{"formula": "siderite (FeCO3)", "case": "+1% equibiaxial strain in (11-20)", "xc": "DFT (PBEsol)", "strain perpendicular to the (11-20) plane [%]": -0.885}